The (100) surface of Fe8Zn (I4/mmm) (8.4 Å film) was studied in optPBE-vdW (remark: doubtful: it includes the strain energy of another functional's geometry), where its γ<sub>surf</sub> equals 2.55 J/m^2. Within HISS+SOC, the (100) surface of BaCdBiF (P4/nmm) (6.9 Å film) (remark: doubtful: it includes the strain energy of another functional's geometry) is found to have a γ<sub>surf</sub> of 0.48 J/m^2. Within HISS, the (010) surface of Ca4AgCuN2 (Amm2) (5.3 Å film) (remark: doubtful: it includes the strain energy of another functional's geometry) is found to have a γ<sub>surf</sub> of 1.23 J/m^2. Within HSE06 hybrid DFT, the (110) face of C54-TiSi<sub>2</sub> (8.2 Å thick) (remark: doubtful: it includes the strain energy of another functional's geometry) is found to have a γ<sub>surf</sub> of 2.40 J/m^2. The (11-20) face of hexagonal Ta<sub>2</sub>BP (P6<sub>3</sub>/mmc, no. 194) (6.6 Å thick) was studied in vdW-DF2 (remark: doubtful: it includes the strain energy of another functional's geometry), where its γ<sub>surf</sub> equals 2.65 J/m^2. Within rMS-RPBEl, the (001) face of monoclinic Ni<sub>7</sub>Nb<sub>2</sub> (C2/m, no. 12) (11.7 Å thick) (remark: doubtful: it includes the strain energy of another functional's geometry) is found to have a γ<sub>surf</sub> of 2.48 J/m^2. The (001) surface of Te (Pm-3m) (16.2 Å film) was studied in HSE06 hybrid DFT (remark: doubtful: it includes the strain energy of another functional's geometry), where its γ<sub>surf</sub> equals 0.17 J/m^2. The (100) surface of Cs5AuBr4 (I4/mmm) (10.2 Å film) was studied in MACE-MPA-0 (machine-learned potential), where its γ<sub>surf</sub> equals 0.21 J/m^2. The (10-10) surface of ReO3 (P6/mmm) (12.3 Å film) was studied in vdW-DF-cx (remark: doubtful: it includes the strain energy of another functional's geometry), where its γ<sub>surf</sub> equals 1.22 J/m^2. Within GGA-PBEsol, the (11-20) face of rhombohedral AlBAs<sub>2</sub> (R3m, no. 160) (9.2 Å thick) is found to have a γ<sub>surf</sub> of 0.62 J/m^2. Within DFT-LDA, the (11-20) face of rhombohedral Al<sub>4</sub>CuNi<sub>2</sub> (R3m, no. 160) (4.1 Å thick) (remark: doubtful: it includes the strain energy of another functional's geometry) is found to have a γ<sub>surf</sub> of 1.71 J/m^2. The (11-20) surface of YScSb2 (P-3m1) (12.6 Å film) was studied in r2SCAN meta-GGA, where its γ<sub>surf</sub> equals 1.03 J/m^2. Within r2SCAN+rVV10, the (010) face of orthorhombic ZnNi<sub>2</sub>Sc<sub>2</sub> (Immm, no. 71) (10.2 Å thick) is found to have a γ<sub>surf</sub> of 2.07 J/m^2. Within r2SCAN meta-GGA, the (110) face of tetragonal InFeTi<sub>2</sub> (P4/mmm, no. 123) (4.1 Å thick) is found to have a γ<sub>surf</sub> of 1.59 J/m^2. The (010) face of monoclinic Sn<sub>3</sub>InIr<sub>2</sub>Ca<sub>2</sub> (Cm, no. 8) (4.3 Å thick) was studied in PET-OMat-S (machine-learned potential), where its γ<sub>surf</sub> equals 0.82 J/m^2. The (10-10) face of hexagonal Sn<sub>2</sub>Al<sub>3</sub>RuY<sub>3</sub> (P-62m, no. 189) (12.4 Å thick) was studied in HSE06 hybrid DFT (remark: doubtful: it includes the strain energy of another functional's geometry), where its γ<sub>surf</sub> equals 1.17 J/m^2. Within GGA-PBEsol, the (11-20) surface of IrRh2Ni2Al5 (R3m) (6.2 Å film) is found to have a γ<sub>surf</sub> of 1.91 J/m^2. The (110) face of tetragonal Ir<sub>2</sub>Y<sub>3</sub>Mg (P4/mmm, no. 123) (9.8 Å thick) was studied in r2SCAN meta-GGA, where its γ<sub>surf</sub> equals 1.17 J/m^2. Within HSE06 hybrid DFT, the (001) face of alpha-AlLiSi<sub>2</sub>O<sub>6</sub> (9.8 Å thick) is found to have a γ<sub>surf</sub> of 1.47 J/m^2. Within r2SCAN meta-GGA, the (10-10) face of rhombohedral RhZnF<sub>6</sub> (R-3, no. 148) (5.8 Å thick) is found to have a γ<sub>surf</sub> of 0.40 J/m^2. Within GGA-PBEsol, the (100) face of tetragonal FeMnLaSi<sub>2</sub> (I-4m2, no. 119) (5.9 Å thick) is found to have a γ<sub>surf</sub> of 1.93 J/m^2. The (11-20) face of hexagonal PtYP (P-6m2, no. 187) (8.2 Å thick) was studied in r2SCAN meta-GGA, where its γ<sub>surf</sub> equals 1.49 J/m^2. The (11-20) face of rhombohedral AuRbCsCl (R3m, no. 160) (12.0 Å thick) was studied in r2SCAN meta-GGA, where its γ<sub>surf</sub> equals 0.21 J/m^2. The (100) face of orthorhombic CuNb<sub>2</sub>Si<sub>2</sub> (Immm, no. 71) (3.7 Å thick) was studied in r2SCAN meta-GGA, where its γ<sub>surf</sub> equals 2.42 J/m^2.